crystal & space group & method & ΔE_f [eV/atom] \\
\hline
Ca2TiGeO6 & No. 83 & HSE & -2.78 \\